Calculated properties

Calculations on a pair made of hydrogen at an interstitial site and oxygen at an interstitial site in silicon-I (charge +1) with r²SCAN (remark: such values missed their lab check; one k-point can split like atoms by about 0.3 eV; the frozen core may make Si's shifts 10 to 20% too large) yield a mean Si 2p BE shift vs. defect-free bulk in the initial-state approximation (2 atoms 3.9 Å from the defect centre, lower-valued of 2 groups at this distance) of 0.07 eV, a Si 2p BE(defective) − BE(pristine), initial state only, 2-atom mean for the higher-valued of 2 kinds of site at 3.9 Å from the defect centre of 0.37 eV, a ΔEB(Si 2p) w.r.t. perfect bulk (initial-state approx., 1 atom, 4.1 Å from defect center) of 0.32 eV, a ΔEB(Si 2p) w.r.t. perfect bulk (initial-state approx., 1 atom, 4.3 Å from defect center) of 0.33 eV, a Si 2p binding energy shift from the defect-free crystal in the initial-state approximation, for one atom 4.4 Å from the defect centre (lower value of 2 site types at this distance) of 0.18 eV and an initial-state Si 2p core-level shift (CLS, binding-energy scale) from pristine bulk for one atom in the shell 4.4 Å from the defect center, higher in value of the shell's 2 site classes of 0.33 eV.

Calculations on S on O's site in alpha-quartz SiO2 (P3221) (charge +2) with r²SCAN (remark: such values missed their lab check; metastable, as the same atoms form a lower defect; the frozen core may make Si's shifts 10 to 20% too large) yield a Si 2p ΔBE (initial state, defective minus perfect crystal, 2-atom average at 2.0 Å from the defect center) of 2.51 eV, a Si 2p binding energy shift from the defect-free crystal in the initial-state approximation, for one atom 3.6 Å from the defect centre (lower value of 2 site types at this distance) of 2.54 eV and an initial-state Si 2p core-level shift (CLS, binding-energy scale) from pristine bulk for one atom in the shell 3.6 Å from the defect center, higher in value of the shell's 2 site classes of 2.65 eV.